{"formula": "InGaZnO₄ quenched into the amorphous state at 3 K ps⁻¹", "case": "metal with a share of the trapped electrons at an O vacancy holding one H (charge -1; with two electrons trapped on metals)", "xc": "LAK on r2SCAN geometries", "remark": "such values missed their lab check; a learned potential made the glass; most sites may ionize in a larger cell; some sites include a lasting rearrangement of the glass; most sites are probably less stable than at charge +1", "⁷¹Ga QCC magnitude (C_Q), avg. of 14 sites where the metal is Ga [MHz]": 24.0, "⁷¹Ga QCC magnitude (C_Q), min. of 14 sites where the metal is Ga [MHz]": 9.8, "largest absolute ⁷¹Ga NQCC (C_Q) across 14 sites where that atom is Ga [MHz]": 51.9, "1σ variability of the ⁷¹Ga QCC magnitude (C_Q) among 14 Ga sites [MHz]": 10.7}